At the PBEsol level, the Cd_Al defect in alpha-aluminum(III) oxide (#167) (charge state -1) shows a distance from Cd to O (the 3 nearest O) of 2.05 Å, a stretching force constant between Cd and O (the 3 nearest O) of 12.9 eV/Å², a distance from Cd to O (the 4th to 6th nearest O) of 2.33 Å and a stretching force constant between Cd and O (the 4th to 6th nearest O) of 3.2 eV/Å².